[HSE06@PBE] BaCO3 (R3m): calculated direct gap E_g,dir = 6.618 eV
[HSE06@PBE] Sb2STe2, 2D sheet, under an in-plane biaxial strain of +1.5% (remark: doubtful: the k-points may have missed a band edge, or a crossing of bands): calculated direct gap E_g,dir = 1.313 eV
[PBE0] rhombohedral GaZnInO4 (R3m): calculated direct gap E_g,dir = 3.683 eV [experiment: GaZnInO4 (R-3m): band gap 3.5 eV (single crystal)]
[r²SCAN+SOC] GaSbSe3, sheet: calculated direct gap E_g,dir = 1.242 eV